Simulation summary

* diffusion of Cu along the fcc Al Σ5 (210)[001] symmetric tilt GB: r2SCAN meta-GGA (remark: this method missed its lab check) ΔE for moving the solute from its most stable bulk Al site to the segregation site (negative = downhill) -0.57 eV